We ran r2SCAN on a Si dangling bond (backed by three O) with B in place of the Si near the interface of SiO2 on Si0.75Ge0.25(001) strained to Si (3.6 Å deep in a-SiO₂, measured from interface 2) (remark: one site in one model; not checked against measurements) and found that its passivation reaction energy (negative if exothermic) exchanging atoms with α-rhombohedral B and Si (Fermi level at mid-gap of Si0.75Ge0.25) is -0.96 eV.